DFT results

When hexagonal SnC (P6_3mc) (uniaxial strain ∥ [11-20]: +1.6%) is calculated with HSE06@PBE, the calculated smallest valence-to-conduction band gap at the same k-point is 1.481 eV.
We ran HSE06+D3(BJ) on C14H8N2 (P21) (remark: doubtful: this method may have relaxed the cell to another structure than the given one) and found that its calculated smallest valence-to-conduction band gap at the same k-point is 3.578 eV and its hole effective mass m_h* harmonically averaged over directions is 3.041 m0.
When triclinic C6H8N10O10 (P-1) (under biaxial strain of +1.6% in the (010) plane, other dimensions fixed) is calculated with HSE06+D3, the calculated smallest valence-to-conduction band gap at the same k-point is 3.671 eV, the strain energy E_s is 0.203 meV atom⁻¹ and the average in-plane stress (tensile positive) is 0.921 GPa.
When monoclinic Mg4Zn3CdSe8 (C2) (uniaxial strain ∥ [001]: +4.5%) is calculated with r²SCAN0, the calculated smallest valence-to-conduction band gap at the same k-point is 3.693 eV.